DFT results

According to GGA-PBEsol, neutral interstitial H (H_{i}) in rutile F2Ni (24-atom cell) (remark: doubtful) has a net spin moment of the cell of 0.432 μB and a largest spin moment on one atom of 1.561 μB.
According to LDA, a Sb dopant on a Te site (Sb_{Te}) (site 2 of 3) in ordered WSe1.25Te0.75 (P3m1) (1 in 9) (remark: doubtful) has a net spin moment of the cell of 0.001 μB and a largest spin moment on one atom of 0.000 μB.
At the r²SCAN level, CIn2N7Sc4Y2 (I-42m) (middle pair) (remark: doubtful: the moment doesn't fit the electron count, so bands are partly filled on this k-mesh) shows a net spin moment of the cell of 1.185 μB and a largest spin moment on one atom of 0.230 μB.
According to r²SCAN, a neutral missing P atom (v_{P}) (site 1 of 3) in ordered AlP0.75As0.25 (Pm) (32-atom cell) has a net spin moment of the cell of 1 μB and a largest spin moment on one atom of 0.094 μB.
At the r²SCAN level, a neutral Cl vacancy in hexagonal LaCl3 (P63/m) (24-atom cell) shows a net spin moment of the cell of 1 μB and a largest spin moment on one atom of 0.154 μB.
According to GGA-PBEsol, a B dopant on a C site (B_{C}) (site 6 of 8) in C2HfSi (P1) (1 in 16) (remark: doubtful: the moment doesn't fit the electron count, so bands are partly filled on this k-mesh) has a net spin moment of the cell of 0.874 μB and a largest spin moment on one atom of 0.162 μB.
According to GGA-PBE, a neutral missing Ge atom (v_{Ge}) (site 2 of 2) in Ge2HfO8Zr (I-4m2) (36-atom cell) has a net spin moment of the cell of 4 μB and a largest spin moment on one atom of 0.501 μB.
According to r²SCAN+rVV10, an Au dopant on a Zn site (Au_{Zn}) in α-Cl2Zn (1 in 10) has a net spin moment of the cell of 1 μB and a largest spin moment on one atom of 0.440 μB.
At the LDA level, a Ge dopant on a P site (Ge_{P}) (site 3 of 7) in Al4AsGa4P7 (P3m1) (14.3% Ge) (remark: doubtful) shows a net spin moment of the cell of 0.305 μB and a largest spin moment on one atom of 0.163 μB.
According to GGA-PBEsol, Ir substituting for Fe in FeAs2 (Pnnm) (1 in 8) has a net spin moment of the cell of 0.994 μB and a largest spin moment on one atom of 0.441 μB.
According to r²SCAN, Al substituting for Ge (4-fold site) in gamma-Ge3N4 (Fd-3m) (1 in 12) (remark: doubtful) has a net spin moment of the cell of 0.010 μB and a largest spin moment on one atom of 0.001 μB.
At the GGA-PBE level, a neutral Ca vacancy in CaLaAlO4 (I4mm) (35-atom cell) (remark: doubtful: the moment doesn't fit the electron count, so bands are partly filled on this k-mesh) shows a net spin moment of the cell of 1.613 μB and a largest spin moment on one atom of 0.142 μB.
At the B3LYP level, a neutral Sb vacancy (site 2 of 3) in Al6PAs2Sb3 (P3m1) (48-atom cell) (remark: doubtful) shows a net spin moment of the cell of 0.500 μB and a largest spin moment on one atom of 0.036 μB.
At the GGA-PBEsol level, an Ag dopant on a Sr site (Ag_{Sr}) in cubic F2Sr (1 in 8) shows a net spin moment of the cell of 1 μB and a largest spin moment on one atom of 0.564 μB.
According to r²SCAN, a Nb dopant on a Sn site (Nb_{Sn}) (next to 3 S and 3 Se) in ordered SnS1.25Se0.75 (R3m) (1 in 8) has a net spin moment of the cell of 0.999 μB and a largest spin moment on one atom of 0.594 μB.
According to LDA, a neutral O vacancy in rutile TiO2 (P42/mnm) (24-atom cell) (remark: doubtful) has a net spin moment of the cell of 0.278 μB and a largest spin moment on one atom of 0.041 μB.